Calculated properties

Q: What does mBEEF give for PdLiKCl6 (No. 149) (-2.4% (11-20) biaxial strain)?
A: The energy relative to the unstrained cell is 3.461 meV/atom and the mean in-plane stress, positive in tension is -0.718 GPa.